Computed values

DFT (PBEsol) gives HfZrTiO6 (P3m1) (remark: doubtful: it includes the strain energy of another functional's geometry) a formation energy from the elements of -3.3 eV atom⁻¹.